- the reaction NH2N* → NHN* + H* on Ir(211): r2SCAN+rVV10//rev-vdW-DF2 (remark: the same calculation in rev-vdW-DF2 missed its lab check) activation energy (Ea) relative to the adsorbed reactant state 0.84 eV